α-Al2O3 (R-3c), C on Al's site next to Cl on O's site, charge +1, spin 1/2, about C1 symmetry, nucleus: O with 1 C at 1.41 Å and 3 Al at 1.90 to 2.17 Å, 1.41 Å from the atom with the most spin by r2SCAN on HSE06 geometries (remark: in a test radical the isotropic part was over 25% off the all-electron value) -> isotropic ¹⁷O hyperfine constant A_iso -37.8 MHz, anisotropic part b of the ¹⁷O hyperfine interaction (A∥ = a_iso + 2b) -11.6 MHz
wz-ZnO with Zr and compensating vacancies on 2.08% and 2.08% of the cation lattice sites, respectively, stress-free, Zn46ZrO48 SQS supercell, one configuration, monodomain by HSE06 (remark: the same calculation in r2SCAN+rVV10 missed its lab check) -> d33 11.1 pm/V, d31 -5.2 pm/V, d15 -9.4 pm/V, piezoelectric strain coefficient d33,f of a laterally clamped film, along c 5.93 pm/V
TiSi2(s) deposition via Ti(N(CH3)2)4(g) + 2 SiH4(g) → TiSi2(s) + 4 HCN(g) + 6 H2(g) + 4 CH4(g) by CCSD(T) with measured sublimation enthalpies and rev-vdW-DF2's formation energy of the solid -> ΔH_rxn(298 K) 2.70 eV
OH-terminated m-HfO2(-111) (terminal OH: 2.3 nm⁻², bridging OH: 2.3 nm⁻²), Hf atom (bonded to 4 O, and to 2 O of the surface) of intact adsorbed Hf(OiPr)4, adsorbate coverage of 0.57 per nm² by r2SCAN on r2SCAN+rVV10 geometries -> net Bader charge of the hafnium atom in the ground state 2.62 e, Bader charge on core-ionised Hf, counting the hole's positive charge 2.77 e, Bader electrons gained by the adsorbate upon core-hole creation (overestimates the charge transfer) 0.27